Calculated properties

When monoclinic TiSnS4 [P2/m, no. 10] is calculated with PBE+D3(BJ), the lattice constant a is 5.588 Å, the lattice constant b is 3.524 Å, the lattice constant c is 6.246 Å, the density is 3.981 g/cm³, the mean distance to the nearest neighbour is 2.467 Å and the β of the conventional cell is 91.22 °.
In experiments on LaCu5 (P6/mmm), a = 5.186, c = 4.11 Å (D2d). We ran DFT (PBE) on CaCu5-type LaCu5 [P6/mmm] and found that its lattice constant a is 5.202 Å and its lattice constant c is 4.140 Å.
When Na at the K position (Na_K) in sylvite (muriate of potash) (1 out of 16) is calculated with DFT (PBEsol), the lattice constant a is 6.189 Å, the mean distance from the doped site to its 6 nearest neighbours is 2.965 Å and the change in volume per atom is -1.612 %.
When P at the As position (P_As) in tetragonal aluminium arsenide (AlAs) [I-4m2, no. 119] (1-in-27 doping, with +1.5% equibiaxial strain parallel to (001)) is calculated with DFT (PBE), the lattice constant a is 4.114 Å, the lattice constant c is 5.641 Å, the mean distance from the doped site to its 4 nearest neighbours is 2.431 Å and the change in volume per atom is -0.301 %.
We ran rev-vdW-DF2 on Br substituting for Se (site 5 of 5) in Ge8SSe7 [Pm] (7.14% Br) and found that its lattice constant a is 4.341 Å, its lattice constant b is 7.698 Å, its lattice constant c is 11.01 Å, its mean distance from the doped site to its 3 nearest neighbours is 2.917 Å and its change in volume per atom is -1.236 %.
When Pb at the Ga position (Pb_Ga) in cubic gallium monoarsenide (1 out of 16) is calculated with DFT (PBE), the lattice constant a is 5.825 Å, the mean distance from the doped site to its 4 nearest neighbours is 2.758 Å and the change in volume per atom is 3.039 %.
We ran DFT (PBEsol) on In at the Ti position (In_Ti) (site 1 of 2) in orthorhombic ordered Hf0.25Ti0.75O2 [C222, no. 21] (1 out of 9) and found that its lattice constant a is 5.449 Å, its lattice constant b is 10.01 Å, its lattice constant c is 5.407 Å, its mean distance from the doped site to its 6 nearest neighbours is 2.148 Å and its change in volume per atom is 2.642 %.
When YSc4N5 [I4/mmm] is calculated with r2SCAN meta-GGA, the lattice constant a is 3.254 Å and the lattice constant c is 22.88 Å.